Formula & Symmetry & Case & Functional & Remark & Result \\
\hline
Li2RuSnO6 & Pnn2 & (100) surface, 9.8 Å film & HSE06 & - & net moment 0.20 μB/atom \\
BiSb$_3$Te$_6$ & P2$_1$/m, monoclinic & - & PBEsol & - & elastic Debye temperature 108.6 K \\
PdNi2Au3Sn6 & P-3m1 & - & HSEsol & - & calculated band gap 0.00 eV \\
Y6C3Se2 & C2/m & neutral C vacancy (site 2 of 2), 33-atom cell, from the pure elements & PET-OMAD-S (machine-learned potential) & - & defect formation energy 1.17 eV \\
Mg$_9$InGa$_2$ & P4/mmm, tetragonal & gallium-site germanium (Ge$_{Ga}$), 1 in 8 & PBEsol & - & substitution energy -0.05 eV \\
Rb$_3$KH$_4$ & Pm$\bar{3}$m, cubic & hydrogen-site oxygen (O$_{H}$) (next to 2 K and 4 Rb), 1 in 16 & PBEsol & doubtful: the moment doesn't fit the electron count, so bands are partly filled on this k-mesh & calculated widest gap near the Fermi level 2.717 eV; calculated gap between filled and empty levels 0.000 eV \\
Ba$_2$Cu$_2$SSe$_2$ & P$\bar{1}$, triclinic & - & PBEsol & doubtful: it relaxed to a cell whose proportions differ from the given one's by over 8% & mean electron mass 0.29 m_e \\
CuC$_4$N$_2$H$_4$Cl$_2$ & - & 2D form & r2SCAN & - & lattice constant a 3.761 Å; lattice constant b 6.773 Å; height between the outermost atoms 4.020 Å \\
gallium monosulfide & R$\bar{3}$m, rhombohedral & sulfur-site vanadium, 25% V & optPBE-vdW & doubtful: the cell isn't fully relaxed & net spin moment of the cell 1.625 μB; largest spin moment on one atom 1.496 μB \\
Ir2PtNiAl4 & P4mm & Zn substituting for Ir (8-fold site), 1 in 8 & OFR2 & - & density of states within about 0.4 eV of the Fermi level 0.305 states/eV per atom \\
Ta$_3$TiVC$_5$ & R3m, rhombohedral & neutral tantalum vacancy (Vac$_{Ta}$) (site 2 of 3), 40-atom cell, from the pure elements & r2SCAN & - & defect formation energy 5.61 eV \\
Cs$_2$KCdF$_6$ & C2/m, monoclinic & neutral cesium vacancy (V$_{Cs}$), 30-atom cell, from the pure elements & r2SCAN & doubtful & defect formation energy 6.80 eV \\
B19′ NiTi & - & - & MGGAC & - & density of states within about 0.2 eV of the Fermi level 0.519 states/eV per atom; mean Fermi velocity 2.612 10⁵ m/s \\
Mg2Ga & P-62m & (10-10) surface, 20.1 Å film & r2SCAN & - & density of states within about 0.2 eV of the Fermi level 0.290 states/eV per atom \\
BaScP & P4/nmm, tetragonal & - & HISS & - & density of states within about 0.4 eV of the Fermi level 0.482 states/eV per atom \\
Ti3Fe5RuSi3 & Imm2 & - & r2SCAN & - & hole mass (harmonic mean over directions) 0.433 m_e; shear modulus (Hill average) 162.8 GPa; Young's modulus (Hill average) 401.8 GPa; energy of mixing from TiFe2Si and TiRu2Si in the Fm-3m structure 21.68 meV/atom; Poisson's ratio (Hill average) 0.234; longitudinal speed of sound in a polycrystal 8.046 km/s \\